crystal	case	functional	remark	base-10 logarithm of the per-bond Eyring rate in s⁻¹ at 80 °C and an etchant concentration of 1 mol L⁻¹	base-10 logarithm of the per-bond Eyring rate in s⁻¹ at 160 °C and an etchant concentration of 1 mol L⁻¹
aqueous cleavage of the Si-O bond of Si(OSiH3)2(SiH3)-OSiH3 (a cluster model of silicon's native oxide) by H3PO4	3 extra explicit H2O, [etchant] = 1 M, associative pathway	PBE0-D3(BJ)/SMD//B3LYP-D4	this method missed its lab check; the change with temperature is unreliable	-0.3	-0.1
H3PO4-mediated W–O bond scission in the WO3 model cluster WO2(OH)-OWO2OH in water	2 additional explicit water molecules, 1 M etchant, pathway in which the metal first binds the incoming group	LC-ωPBE-D3(BJ)/SMD//B3LYP-D4	this method missed its lab check; the change with temperature is unreliable; the metal has fewer neighbors than in many solids, so may react far more easily than its film; the metal may hold too few waters; ωB97M-V's barriers on metals are below measured ones; forms with a further bridge, which can be much lower, were left out	7.4	8.3